Simulation summary

Compound; Space group; Case; Theory; Remark; Result
Ge-monolayer-covered Si(001)-(2×1), H-terminated except at the reaction site; -; "reaction SiHCl* → Si* + HCl(g) (elimination from an adsorbed fragment; the group's Cl leaves with one of its own H atoms) bridging the two atoms of one dimer (Ge and Ge), 2.36 nm² slab cell"; HSE06-D3(BJ)//r²SCAN+rVV10; not checked against measurements; "reaction energy to the separated products 2.35 eV; energy of reaction to the adsorbed products (desorption not included) 2.20 eV; product desorption energy 0.15 eV"
gaseous CrOCl4⁻; -; doublet, anion of: tetrachlorooxochromium; ωB97X-D3(BJ); -; "Cr–O interatomic distance 1.506 Å; Cr(center)–Cl(ligand) distance 2.242 Å; smallest Cl–Cr–Cl bond angle 86 deg; largest ∠Cl–Cr–Cl 151 deg; Cl-Cr-O bond angle (min.) 104 deg; largest chlorine–chromium–oxygen bond angle 105 deg"
CCCC* → 2 C2* on Rh(211); -; -; r²SCAN+rVV10//rev-vdW-DF2; "not checked against measurements; the slab's lower magnetic state isn't used"; reaction energy with each species adsorbed separately -0.86 eV
LiNbO3-type TaLiO₃; -; Al at the Ta position; HSE06; this charge state isn't settled; "closest aluminum–oxygen distance, charge state +4 1.73 Å; off-centre displacement of the Al atom at charge +4 0.71 Å; closest aluminum–oxygen distance, charge state +3 1.73 Å; off-centre displacement of the Al atom at charge +3 0.71 Å; closest aluminum–oxygen distance, charge state +2 1.73 Å; off-centre displacement of the Al atom at charge +2 0.63 Å"
second transition state in the aqueous cleavage of the Si-Si bond of Si(OSiH3)(SiH3)2-SiH3 (a cluster model of silicon under its native oxide) by HF; -; "3 further explicit waters, etchant at 1 mol/L, associative path; at this point: Si-Si breaks and 2 H transfers"; B3LYP-D4/C-PCM; -; "r(Si–Si_leaving) 3.540 Å; imaginary frequency (absolute value) 507 cm-1"
amorphous ternary oxide containing indium and gallium in a mole ratio of 3 to 1; -; O atom (bonded to 2 In and 1 Ga at 1.89 to 2.15 Å), defect-free quenched configuration #1; LAK on r²SCAN geometries; "such values missed their lab check; a learned potential made the glass"; C_Q (e²qQ/h) of ¹⁷O 3.57 MHz
dissociation of adsorbed CH₄ into CH₃* and H* on Si-terminated NbSi₂(101̄2); -; -; RPBE//rev-vdW-DF2; not checked against measurements; reaction energy with each species adsorbed separately -0.03 eV
electron-attachment-induced fragmentation of vapor-phase SbI₂ into SbI⁻ and neutral I; -; -; r²SCAN-D4//ωB97X-D3(BJ); not checked against measurements; thermochemical reaction threshold ΔE(0 K) 0.49 eV
H_ad on acac/Ru(101̄5) with an acac areal density of 1.8 nm⁻²; -; 1.69 nm² cell, acac: acetylacetonate; RPBE//rev-vdW-DF2; the same calculation in rev-vdW-DF2 missed its lab check on clean surfaces; formation energy referenced to gas-phase H₂ -0.47 eV
B-doped layered hexagonal GaN (16.7% of cation sites, layers held flat); -; cell and ions relaxed to zero stress, single Ga₄₀B₈N₄₈ SQS cell; r²SCAN+rVV10; -; "mean qB(Ga) 1.68 e; mean qB(B) 2.26 e; mean qB(N) -1.78 e"
clean β-Si₃N₄(0001) slab; -; "surface N atom (bonded to H and 2 Si; 0.3 Å below the adsorbate-free surface's top heavy atom) beside reacted SiMe3Cl (split into C3H8Si (on N and Si), H (on N) and Cl (on Si)), adsorbate coverage of 0.67 per nm²"; PBEsol ΔSCF on r²SCAN+rVV10 geometries; "its lab check passed, but had no case like this; the surface is metastable, as it has a lower form; other products may be lower"; "N 1s XPS binding energy referred to the vacuum level of the surface before adsorption and calibrated to a single measured peak 404.24 eV; N 1s core-level shift with respect to the substrate line 1.43 eV"
adlayer of dmap on Si-terminated NiSi2(111); -; 1.54 nm² cell, dmap: 1-dimethylamino-2-propoxide; rev-vdW-DF2; not checked against measurements; "mean energy of formation per adspecies at a surface density of 0.7 nm⁻², relative to CH₄, H₂O, NH₃ and H₂ gases 2.63 eV; mean energy of formation per adspecies at a surface density of 1.3 nm⁻², relative to CH₄, H₂O, NH₃ and H₂ gases 2.62 eV; mean energy of formation per adspecies at a surface density of 2.0 nm⁻², relative to CH₄, H₂O, NH₃ and H₂ gases 2.60 eV; mean energy of formation per adspecies at a surface density of 2.6 nm⁻², relative to CH₄, H₂O, NH₃ and H₂ gases 2.83 eV; mean energy of formation per adspecies at a surface density of 3.3 nm⁻², relative to CH₄, H₂O, NH₃ and H₂ gases 2.98 eV; mean energy of formation per adspecies at a surface density of 3.9 nm⁻², relative to CH₄, H₂O, NH₃ and H₂ gases 3.33 eV"
MoO(NH)Cl*-to-MoO(HCl)N* conversion on Mo/N-terminated beta-Mo₂N(001); -; -; optB88-vdW//rev-vdW-DF2; this method puts whole depositions too far uphill; reaction energy with each species adsorbed separately 2.00 eV
a-Al₂O₃ with a surface OH coverage of 7.2 per nm²; -; "reaction [C2H5O]* + Mo(cht)(CO)3 → [C2H5O]Mo(cht)(CO)2* + CO (Mo(cht)(CO)3 = tricarbonyl(cycloheptatriene)molybdenum) at a full inhibitor layer of ethanol (bound by EtOH + OH* → C2H5O* + H2O; 5.4 per nm²), lateral cell area: 1.11 nm²"; r²SCAN+rVV10; "not checked against measurements; one patch of a glass that a learned potential made; the slab has a lower form"; ΔE, separated reactants → adsorbed products 1.24 eV
CaSi₂; R3̄m, no. 166; Si vacancy; r²SCAN + transition-state theory with r²SCAN vibrations; "this method missed its lab check on diffusion in compounds; a lower path may exist; an unusually large prefactor, for which the harmonic approximation is untested"; log10 of the defect diffusion coefficient along the c axis in cm²/s at 300 °C -43.8
a-SiO₂ with a surface OH coverage of 4.1 per nm²; -; reaction O-H* + Ge2H6 → O-GeH3* + GeH4, lateral cell area: 1.45 nm²; ωB97M-V//r²SCAN+rVV10; "not checked against measurements; one patch of a glass that a learned potential made; the slab has a lower form"; "ΔE, separated reactants → adsorbed products -0.52 eV; overall reaction energy, separated reactants to separated products -0.17 eV; by-product desorption energy 0.35 eV"
the reactant complex of the gas-phase ligand exchange MoO2F2 + SiH3N(CH3)2 → MoO2(N(CH3)2)F + SiH3F; -; singlet; PW6B95-D3(BJ)//ωB97X-D3(BJ); not checked against measurements; ΔH_298 with respect to the isolated reactants -81.9 kJ mol⁻¹
diamond-cubic Ge; -; substitutional Pt atom, μi = μi(pure element) for every species; r²SCAN with HSE06 band edges; "an unsure finite-size correction; not checked against measurements"; "formation energy with the Fermi level at midgap 0.35 eV; preferred defect charge q with the electron chemical potential at mid-gap 0.00 e"
surface-bound Zn(C₂H₅)(hfacac) on Ir(111); -; hfac: hexafluoroacetylacetonate; rev-vdW-DF2; "this method missed its lab check on binding energies; some starts fell apart, so it may be short-lived"; "G_ads (harmonic), 10 Pa, 200 °C -0.98 eV; G_ads (harmonic), 10 Pa, 300 °C -0.64 eV; G_ads (harmonic), 10 Pa, 400 °C -0.30 eV"
reaction 3 Ir(C2H4)2Cp(g) + 5/3 Si3H8(g) → Ir3Si5(s) + 3 CpH(g) + 6 C2H4(g) + 31/6 H2(g); -; -; r²SCAN+rVV10//rev-vdW-DF2; this method missed its lab check, putting depositions too far uphill; "electronic energy change of the reaction, ΔE -6.30 eV; thermodynamic driving force as ΔG of reaction at 200 °C, each gas at 1 bar -12.40 eV; thermodynamic driving force as ΔG of reaction at 300 °C, each gas at 1 bar -13.59 eV; thermodynamic driving force as ΔG of reaction at 400 °C, each gas at 1 bar -14.76 eV"
clean Si(001)-2×1; -; "band of the wag of SiH2 bonded to Si (mixed with the wag of H bonded to two Si; one mode per cell) at the reacting site after the step Si2H6(g) → Si2H5* + H* (at the two atoms of one dimer (bare Si and bare Si)), 2.4 nm² cell"; r²SCAN+rVV10; the product may have lower forms; portion of the band attributable to the stated motion 48 %
ferroelectric orthorhombic HfO₂; -; diffusion of interstitial Zr, path: the lowest for long-range travel along one line, charge +4; HSE06; "depends on the cell's size; a rival form or path lies close; not checked against measurements"; "activation volume for migration (positive when the barrier increases with pressure) -4.8 Å³; ∂Em/∂ε_biax in the (001) plane, tensile strain positive 105 meV/%; strain sensitivity of the diffusion (migration) barrier, ∂Em/∂ε, uniaxial stress along [100], tension positive 44 meV/%"
O vacancy near the amorphous Al₂O₃/amorphous In₃GaZn₂O₈ interface; -; 0.4 Å into the amorphous In3GaZn2O8 from interface 1, total charge 0, reaction: the O vacancy + H2 → 2 H on its cations; HSE06; "one path at one site in one model; not checked against measurements"; "relative energy of the initial state (zero: separated neutral site and H₂ gas molecule) 0.41 eV; ETS relative to neutral site + H₂(g) 1.24 eV; EFS − E(site⁰) − E(H₂, gas) -0.14 eV"
NiAl(110) (clean surface); -; "surface Al atom (bonded to 6 Ni and 4 Al, and to S of the adsorbate; level with the adsorbate-free surface's top heavy atom; one of 2 alike) beside adsorbed atomic S, adsorbate coverage of 1.08 per nm²"; PBEsol ΔSCF on r²SCAN+rVV10 geometries; its lab check passed, but had no case like this; Al 2p3/2 core-level shift with respect to the substrate line 0.35 eV
low-density amorphous InGaZnO₄ (5.24 g/cm³); -; "O atom (bonded to 2 In and 2 Zn; 3.12 Å from the defect) at an O vacancy holding one H (charge +1; as H on metal; the missing O was bonded to 2 In and 1 Zn; nearest metals In at 2.0 Å, In at 2.1 Å, Zn at 2.2 Å, Zn at 3.1 Å and Ga at 3.2 Å)"; HSE06 on r²SCAN geometries; "such values missed their lab check; a learned potential made the glass"; C_Q (e²qQ/h) of ¹⁷O -2.22 MHz
Hf₀.₅Zr₀.₅O₂:(Ga,V) in the polar Pca2₁ phase, on 9.38% and 9.38% of cation sites respectively; -; cell and ions relaxed to zero stress, single Hf₁₃Zr₁₃Ga₃V₃O₆₄ SQS cell; r²SCAN+rVV10; -; "mean strain-clamped static permittivity, electronic plus ionic 32.4; clamped static relative permittivity along a (long axis) 30.0; clamped static relative permittivity along b 31.3; static k value along the polar c axis at fixed strain 35.7"
Y in place of Hf paired with a vacancy of O at the 180° domain wall on (010) in polar orthorhombic (Pca21) HfO2; -; with the tetragonal pattern reversed and the polar layers in register, which is locally Pbca, charge +1, defect at (0, 0, 0) and (0.25, -0.25, 0.25) of the non-polar parent's cell, 3-fold O site, one defect per 53 Å² of wall, wall moving with oxygen staying in its cation tetrahedron; HSE06 on r²SCAN+rVV10 geometries; "not checked against measurements; a lower path may be missing; uncorrected for its images' field, which can attract the wall"; "Eb (wall step through the defect, easier direction) 0.461 eV; domain-wall step barrier through the defect, harder direction 0.510 eV; overall activation energy for the domain wall to cross the defect, easier direction 1.992 eV; Ea for domain-wall motion past the defect (overall, hard direction) 2.227 eV"
[Zr(NH₃)(OH)₄(H₂O)] species in an aqueous medium; -; octahedrally coordinated, singlet spin state; B3LYP-D4/C-PCM with 12 explicit outer waters; -; "average Zr–NH3 bond length 2.413 Å; mean Zr–O(hydroxo) distance 2.050 Å; mean zirconium–oxygen distance for inner-sphere water ligands 2.302 Å; no. of H-bonds donated to outer H₂O 6; no. of H-bonds accepted from outer H₂O 5"
unsupported (011) nanosheet comprising 3 cationic layers of m-Hf₀.₅Zr₀.₅O₂ (P21/c); -; interleaved Hf and Zr atomic planes, adsorbate-free; one-shot HSE06 on r²SCAN+rVV10 orbitals and geometries; "not checked against measurements; the k-mesh can miss a band edge"; "bulk-referenced EA on the higher-vacuum-level side of the slab 2.47 eV; electron affinity measured from the bulk EC to the lower of the two surface vacuum levels 1.73 eV"
single absorbed water molecule in amorphous In₂O₃ (as H2O or 2 OH); -; at a site beside a void where it rests at charge 0 as two hydroxyls, with O bonded to In at 2.20 Å, In at 2.23 Å, and O bonded to In at 2.20 Å, In at 2.35 Å, In at 2.42 Å; HSE06; "a learned potential made the glass; not checked against measurements, and a related check on crystals missed; one site in one model"; energy of two hydroxyls relative to the intact molecule -0.60 eV
CO₂ on Si-terminated CoSi₂(111); -; -; r²SCAN+rVV10//rev-vdW-DF2; the same calculation in rev-vdW-DF2 missed its lab check; "adsorption energy (negative values indicate binding) -0.91 eV; E_f [H₂O(g)/CH₄(g)/H₂(g) reference] 1.42 eV"
NiSrGe₂; Cmcm, no. 63; r²SCAN geometry, c < a < b setting; HSE06 + Boltzmann transport with a constant relaxation time; "the same calculation in r2SCAN missed its lab check on Hall coefficients for a constant mean free path; a component's sign depends on the scattering that is assumed; so anisotropic that a polycrystal's value can lie far from the mean"; "weak-field ordinary Hall coefficient at 295 K with the magnetic field along the a axis 3.22 ×10⁻¹⁰ m³/C; low-field Hall coefficient R0 for H ∥ b at T = 295 K 0.679 ×10⁻¹⁰ m³/C; 295 K low-field ordinary Hall coefficient (B along c, electrons negative, holes positive) 0.797 ×10⁻¹⁰ m³/C; orientationally averaged weak-field ordinary Hall coefficient at 295 K 1.57 ×10⁻¹⁰ m³/C"